First-principles data

Compound & System & Functional & Remark & Result \\
\hline
N substituting for O near the a-Al2O3/a-InGa3Zn2O8 interface & 0.7 Å from interface 1 in a-Al2O3, coordinated by 3 Al & DFT-HSE06 & one site in one model; a metastable level; the glass itself may hold the carrier; a lower electronic state wasn't relaxed; includes a wider rearrangement of the stack; its depth differs with its charge; this method missed its lab check & defect level (+3/+2) above E_V of a-InGa3Zn2O8 0.74 eV; depth of the (+3/+2) defect level below the conduction band edge of amorphous InGa3Zn2O8 2.12 eV; defect level (+3/+2) above E_V of a-Al2O3 0.46 eV; depth of the (+3/+2) defect level below the conduction band edge of amorphous Al2O3 4.97 eV \\
V_O + 2 H near the a-HfO2/a-InGa3Zn2O8 interface & 0.7 Å from interface 1 on the amorphous InGa3Zn2O8 side & DFT-r2SCAN & one site in one model; one charge is only metastable; the glass itself may hold the carrier; the passivant doesn't stay bonded at the defect; includes a wider rearrangement of the stack; the same calculation in HSE06 missed its lab check & defect level (+4/+2) above E_V of a-InGa3Zn2O8 1.75 eV \\